First-principles data

## bare (001) surface of monoclinic HfO₂, Mo atom (bonded to 6 F, and to O of the surface) of intact adsorbed MoF6, coverage 0.95 × 10¹⁴ cm⁻²
PBEsol ΔSCF on r2SCAN+rVV10 geometries results
remark: its lab check passed, but had no case like this; the surface is metastable, as it has a lower form; partly dissociated, with a bond stretched by over 18%; its calibration, in a metal, may not carry over; at best metastable, as a reacted form is lower; a bond of the surface opens; less sure, as electrons probably drifted into a level that the hole pulls down; functionals disagree widely; less sure for a transition metal in a compound
binding energy Eb of the molybdenum 3d5/2 level with respect to the vacuum level of the surface without adsorbates (calibrated to one measured line): 239.55 eV

## clean (110) surface of molybdenum, surface Mo atom (bonded to 10 Mo, and to C of the adsorbate; 0.1 Å above the adsorbate-free surface's top heavy atom) beside intact adsorbed CF2, coverage 0.89 × 10¹⁴ cm⁻²
RPBE ΔSCF on r2SCAN+rVV10 geometries results
remark: its lab check passed, but had no case like this; at best metastable, as a reacted form is lower
Mo 3d5/2 BE (vs. EF, one-point calibration to experiment): 227.66 eV
EB(Mo 3d5/2) − EB(substrate Mo 3d5/2): -0.24 eV

## bare Ir(111), Mo atom (in Cl4Mo; bonded to 4 Cl, and to 2 Ir of the surface) of the adsorbed product of the step MoCl5 → MoCl4* + Cl*, coverage 0.98 per nm²
RPBE ΔSCF on r2SCAN+rVV10 geometries results
remark: its lab check passed, but had no case like this; its calibration, in a metal, may not carry over; the product may have lower forms; about the mean of a spin-split line; less sure for a transition metal in a compound
Mo 3d5/2 BE (vs. EF, one-point calibration to experiment): 228.72 eV

## clean (110) surface of InP, Mo atom (bonded to 2 O and 2 Cl, and to P of the surface) of intact adsorbed MoO2Cl2, coverage 0.68 × 10¹⁴ cm⁻²
r2SCAN ΔSCF on r2SCAN+rVV10 geometries results
remark: its lab check passed, but had no case like this; its calibration, in a metal, may not carry over; less sure, as electrons probably drifted into a level that the hole pulls down; functionals disagree widely; less sure for a transition metal in a compound
binding energy Eb of the molybdenum 3d5/2 level with respect to the vacuum level of the surface without adsorbates (calibrated to one measured line): 236.31 eV